DFT results

Calculations on TiPd4 (I4/m) (on the lattice of CrPd4) with TASK yield a density of states within about 0.2 eV of the Fermi level of 0.896 states/eV per atom.
With LDA, we obtain for InSnSb (P6_3mc) (+2.4% axial strain in the [0001] direction) a density of states within about 0.2 eV of the Fermi level of 0.443 states/eV per atom.
With LDA, we obtain for Hf2V3Pt (R-3m) (+1.5% axial strain in the [0001] direction) a density of states within about 0.2 eV of the Fermi level of 0.824 states/eV per atom.
With r2SCAN, we obtain for Nb5W (C2/m) a density of states within about 0.2 eV of the Fermi level of 1.166 states/eV per atom.
With HSE06, we obtain for Y2ZrAg3 (P-3m1) (on the lattice of Y2ZrRh3) a density of states within about 0.2 eV of the Fermi level of 0.760 states/eV per atom.
With AM05, we obtain for Ba2Au4ZnGaIn2 (C222) a density of states within about 0.2 eV of the Fermi level of 0.547 states/eV per atom.
With HSE06, we obtain for ordered NiGeS0.5Te1.5 (R3m) a density of states within about 0.2 eV of the Fermi level of 0.295 states/eV per atom.
With MS2, we obtain for MoP (P-6m2) a density of states within about 0.2 eV of the Fermi level of 0.386 states/eV per atom and a mean Fermi velocity of 6.220 10⁵ m/s.
With optB88-vdW, we obtain for Sn2TiTe6 (R-3) a density of states within about 0.2 eV of the Fermi level of 0.787 states/eV per atom.
With r2SCAN, we obtain for ZrNbN2 (P4/mmm) (shear strain of +1.12% between the [110] and [001] directions) a density of states within about 0.2 eV of the Fermi level of 0.442 states/eV per atom, a mean Fermi velocity of 8.391 10⁵ m/s, an energy relative to the unstrained cell of 0.434 meV/atom and a shear stress of 1.149 GPa.
With optB88-vdW, we obtain for HfZrGe2 (P4/mmm) a density of states within about 0.2 eV of the Fermi level of 0.232 states/eV per atom and a mean Fermi velocity of 4.275 10⁵ m/s.
With optB88-vdW, we obtain for ZrTi2TaN4 (R3m) a density of states within about 0.2 eV of the Fermi level of 0.410 states/eV per atom.
With PBEsol, we obtain for AgSn2 (Fm-3m) (remark: doubtful) a density of states within about 0.2 eV of the Fermi level of 0.525 states/eV per atom and a mean Fermi velocity of 10.44 10⁵ m/s.
Calculations on TaVPt6 (Cmmm) with PBEsol yield a density of states within about 0.2 eV of the Fermi level of 0.617 states/eV per atom, a spin polarisation near the Fermi level of 17.66 % and a largest spin moment on one atom of 0.695 μB.
Calculations on TiNb2Al (P42/mmc) with PBEsol yield a density of states within about 0.2 eV of the Fermi level of 1.318 states/eV per atom.
With PBEsol, we obtain for CdSb2 (I4_122) ((110) plane strained biaxially by +0.75%) a density of states within about 0.2 eV of the Fermi level of 0.143 states/eV per atom, an energy relative to the unstrained cell of 0.861 meV/atom and a mean in-plane stress, positive in tension of 0.575 GPa.